With r²SCAN, we obtain for a F_i center in InGaZnO4 (P2/m) (Ga and Zn ordered in rows, charge -1, Cs symmetry, atom: the defect's F, with 1 Ga, 2 Zn and 6 O as neighbours) an on-site force constant along the stiffest axis (all other atoms fixed) of 15.3 eV/Å², an on-site IFC (intermediate axis, other atoms fixed) of 15.2 eV/Å² and a self-force constant along the softest principal axis with the rest of the lattice frozen of 5.78 eV/Å². With transition-state theory on optB88-vdW//r2SCAN+rVV10, we obtain for the reaction HfCl4 → HfCl3* + Cl* at a full inhibitor layer of hexafluoroacetylacetone (enol) (bound by Hhfac → C5HO2F6* + ½ H2; 2.0 per nm²) on bare W(110) (1.48 nm² cell, gas at 10 Pa) (remark: not checked against measurements; an unconfirmed saddle; the product can fall back, so it assumes a further step that takes 1 s; with estimated vibrations) a log10 of the site-normalised net rate (s⁻¹) at 150 °C, parallel reactions not considered of -0.2, a log10 of the site-normalised net rate (s⁻¹) at 250 °C, parallel reactions not considered of -2.8 and a log10 of the site-normalised net rate (s⁻¹) at 350 °C, parallel reactions not considered of -4.6. With r2SCAN+rVV10, we obtain for ruthenium (0001) surface, bare before adsorption, with 15.9 × 10¹⁴ H atoms/cm² adsorbed (surface unit cell of 0.76 nm²) (remark: this method missed its lab check on level shifts) a work function of 5.09 eV and a Δφ vs. the unmodified surface of 0.01 eV. Calculations on a substitutional Ir impurity at a lattice site 2.1 Å beneath the (110) surface of Mo with rev-vdW-DF2 (remark: this method missed its lab check on pure metals) yield an energy to replace one molybdenum atom with iridium using the elemental solids as reservoirs of 0.37 eV and an energy of segregation from the corresponding site 4.4 Å deep to this site (negative if favorable) of 0.04 eV. Calculations on an O atom (bonded to 1 In and 2 Ga at 1.84 to 2.13 Å) in amorphous In-Ga mixed oxide with a molar In-to-Ga ratio of 1:5 (pristine structure from quench run 2) with r2SCAN with semicore states (remark: such values missed their lab check; a learned potential made the glass) yield a C_Q(¹⁷O) of 5.42 MHz. With r2SCAN+rVV10, we obtain for thiophene adsorbed on amorphous SiO2 with 4.1 F per nm² (adsorbed without dissociation, 0.69/nm²) (remark: one small patch, and a learned potential made the glass; the surface is metastable, as it has a lower form) a minimum nonbonded S(ads)···O(surf) distance of 3.44 Å. Calculations on the removal of one surface atom as HfF4(g) on rearranged form of bare monoclinic HfO2(001), after adsorbing 5.7 HF per nm² (1.05 nm² cell) with rev-vdW-DF2//r2SCAN+rVV10 (remark: not checked against measurements; a rebuilt layer, which a real surface needn't reach; an upper bound) yield an E_rem, lowest value among the sites found, any ligands sourced from the surface of 4.86 eV. Calculations on the band of the Si-H stretch of SiH2 bonded to C and Ge (2 modes per cell) at the reacting site after the step SiH3CH3(g) → SiH2CH3* + H* (at the two atoms of one dimer (bare Ge and bare Ge)) on otherwise H-terminated Si(001)-2×1 (2.4 nm² supercell) with PBEsol (remark: the product may have lower forms) yield an intensity-weighted centroid of the harmonic frequencies of 2122 cm⁻¹.